the reaction NH3* + F* → NH2* + HF* on Mo(110) precovered with 7.1 F per nm², 1.12 nm² cell by r2SCAN+rVV10//rev-vdW-DF2 (remark: the same calculation in rev-vdW-DF2 missed its lab check on clean surfaces' barriers; the layer rearranges into a higher form than its reference, and a lower one may exist) => E_act vs. separately adsorbed reactants 0.94 eV, coverage-induced shift of the transition-state energy from its clean-surface value, both relative to the gas phase 0.07 eV
the reaction Ru(cymene)(chd)* + O* → Ru(chd)* + cyclo[C(CH(CH3)2)CHCHC(CH3)(O)CHCH]* on Ru(10-15), chd: 1,3-cyclohexadiene, cymene: p-cymene by r2SCAN+rVV10//rev-vdW-DF2 (remark: the same calculation in rev-vdW-DF2 missed its lab check; the barrier may be far too high, as the path may not begin at the reactant's lowest pose) => E_act vs. separately adsorbed reactants 3.10 eV
reaction Rh(acac)2* + O* → Rh(acac)* + CH3C(O)2CHC(CH3)O* on Rh(111), acac: acetylacetonate by RPBE//rev-vdW-DF2 (remark: close to its periodic image, so may depend on the cell's size; DFT didn't follow the whole path) => E_act vs. separately adsorbed reactants 1.89 eV
the reaction CH2CHC* + O* → CHCHC* + OH* on Ir(211) by RPBE//rev-vdW-DF2 => E_act vs. separately adsorbed reactants 1.65 eV